crystal; case; functional; remark; (0/-1) charge transition level above the a-Si₃N₄ VBM [eV]
interstitial O near the interface of SiO2 on Si3N4; 5.8 Å into the amorphous SiO2 from interface 1, bonded to 1 O + 1 Si at charge 0, bonded to 2 Si at charge -2; HISS; "one site in one model; a metastable level in HSE06; its depth differs with its charge; the same calculation in HSE06 missed its lab check"; 1.61